Simulation summary

With r2SCAN on r2SCAN+rVV10 geometries, we obtain for one H2 molecule in CaMgSi2O6 glass (lowest-energy solute site in one amorphous cell, centred 2.62 Å from the nearest atom of the solute-free host, minimum solute–host separation r(H–O) = 2.38 Å) (remark: not checked against measurements; a learned potential made the glass) an incorporation energy relative to the isolated gas species (negative if bound) of 0.03 eV.
With r²SCAN, we obtain for an O atom (bonded to 1 Ga and 2 Zn; 3.47 Å from the defect) at interstitial H (charge -1; as a hydroxyl; nearest metals Ga at 2.5 Å, Ga at 2.6 Å, Zn at 2.6 Å, Zn at 2.9 Å and Zn at 3.4 Å) in amorphous Ga-Zn-O with Ga:Zn = 1:1 (remark: not checked against measurements; a learned potential made the glass; metals trap two of the electrons; includes a lasting rearrangement of the glass; without the cell's charged background, about 0.2 eV higher per unit of positive charge; with the core hole its sign may differ) an O 1s binding energy shift without final-state effects, relative to the O average in the defect-free film of -0.47 eV and an initial-state ΔBE(O 1s) vs. the same atom without the defect of 0.06 eV.
Calculations on substitutional Cu on the Al site at the Σ7(321)[-111] symmetric tilt grain boundary in CsCl-type RuAl (segregant areal density 3.0 nm^-2) with PBEsol + Landauer transport (remark: the same calculation in r2SCAN missed its lab check on pure metals' clean boundaries; may not be converged) yield an excess specific resistance relative to the clean boundary of -0.050 fΩ m², a RA product of 1.02 fΩ m², a mean electron reflectance of 58.3 % and a Landauer conductance per unit area of 0.5715 ×10¹⁵ S/m².
Calculations on BP (F-43m) with S on 6.25% of the P sites (2.7×10²¹ cm⁻³) (periodic array of neutral dopants, at the undoped r2SCAN lattice, no spin-orbit coupling) with r²SCAN (remark: not checked against measurements) yield an EF − EC of 0.446 eV.